| crystal | system | method | remark | log10 uptake-rate ratio, Cu(111) over SiO₂, at 400 °C (lower bound) | log10 uptake-rate ratio, Cu(111) over SiO₂, at 550 °C (lower bound) | maximum log10 ratio of uptake rates, Cu(111) over SiO₂, at 400 °C (upper bound) | maximum log10 ratio of uptake rates, Cu(111) over SiO₂, at 550 °C (upper bound) |
|---|---|---|---|---|---|---|---|
| bare Cu(111) versus amorphous SiO2 with 4.1 OH per nm² | initial uptake of TaCl5 after the inhibitor aniline (100 Pa; a full layer wherever it stays), precursor at 10 Pa | transition-state theory on r2SCAN+rVV10 (no better than guessing on published processes) | this method missed its lab check on sticking probabilities; first steps on ideal surfaces, not a film's selectivity; one patch of a glass that a learned potential made; the limits are for a further step that takes 1 s or no time; the slab has a lower form; this approach missed its lab check on selectivity | -2.0 | -4.4 | 0.2 | 0.4 |